Crystal  Functional  Remark  Reaction enthalpy at 298 K [kJ/mol]
gas-phase reaction Al(N(CH3)2)Br2 → AlHBr2 + CH3NCH2  ωB97M(2)//PBE0-D3(BJ)  not checked against measurements  185.3